{"compound": "Si3Sb4", "space_group": "P63/m", "method": "r2SCAN meta-GGA", "density of states within about 0.4 eV of the Fermi energy [states/eV per atom]": 0.298}
{"compound": "Hf2NbN3", "space_group": "Cmcm", "method": "DFT (PBEsol)", "density of states within about 0.4 eV of the Fermi energy [states/eV per atom]": 0.366, "relative energy vs. I4/mmm ordering [meV per atom]": 4.957}